* barium lead magnesium fluoride (BaPb3Mg2F12) (space group Amm2, orthorhombic): PBEsol (remark: doubtful) mean electron effective mass 1.03 m_e
* Mg2Cd3S4Se (space group Imm2, orthorhombic): HSE03 mean electron effective mass 0.20 m_e
* zinc metasilicate (space group R3c, rhombohedral): r2SCAN mean electron effective mass 0.34 m_e
* K4Ag2SbBi (space group Amm2, orthorhombic): N12 mean electron effective mass 0.19 m_e
* SnSiS2Te2 (space group P21, monoclinic): MS0 mean electron effective mass 0.98 m_e
* scandium copper tin sulfide (ScCuSnS3) (space group Cmc21, orthorhombic): TM mean electron effective mass 0.75 m_e
* WTe2 (space group P-6m2), sheet, 3 layers: rVV10 mean electron effective mass 0.32 m_e
* Ca4TeSF4 (space group Cmmm, orthorhombic): r2SCAN (remark: doubtful) mean electron effective mass 1.43 m_e
* TiP2O6F2 (space group P-3m1, trigonal): r2SCAN (remark: doubtful) mean electron effective mass 1.46 m_e
* potassium mercury telluride (K2HgTe2) (space group C2/m, monoclinic): HSE06 mean electron effective mass 0.32 m_e
* HfZrS2Se2 (space group Pm, monoclinic), nanosheet, 2 layers: r2SCAN+D3(BJ) (remark: doubtful) mean electron effective mass 0.48 m_e
* rubidium zinc phosphide (RbZnP) (space group P63/mmc, hexagonal): PBEsol mean electron effective mass 0.14 m_e
* In2Po5 (space group C2/m): r2SCAN+D4 mean electron effective mass 0.09 m_e
* Mg3ZnGe2Si2O12 (space group P1, triclinic): PBEsol mean electron effective mass 0.39 m_e
* BaTa2Se3S3 (space group Cm, monoclinic): HSE06 mean electron effective mass 0.87 m_e
* Zn8S6TeSe (space group Pm, monoclinic): optB88-vdW mean electron effective mass 0.15 m_e